First-principles data

| compound | case | functional | remark | Fermi level above the amorphous ZrO2 VBM at which charge states +1 and 0 have equal formation energy [eV] |
|---|---|---|---|---|
| oxygen vacancy (V_O) close to the interface between amorphous ZrO2 and amorphous Al2O3 | z = 0.1 Å into amorphous Al2O3, with z = 0 at interface 1 | HISS | one site in one model; one charge is only metastable; the glass itself may hold the carrier; the defect moves or rebonds away from this site; a nearby site is lower; a lower state of another sort isn't counted; the same calculation in HSE06 missed its lab check | 6.20 |